formula & symmetry & case & functional & remark & E$_f$ [eV] \\
\hline
InGa$_2$AlAs$_4$ & Amm2 & neutral Ga antisite on the As site (Ga$_{\mathrm{As}}$) (next to 2 Ga and 2 In), 64-atom supercell, referenced to the pure elements & DFT (PBEsol) & - & 1.82 \\
HfZr$_4$Se$_{10}$ & C2/m & neutral native Se interstitial (Se$_{\mathrm{i}}$), 30-atom supercell, referenced to the pure elements & PET-OMat-S (machine-learned potential) & doubtful: it includes the strain energy of another functional's geometry & 1.61 \\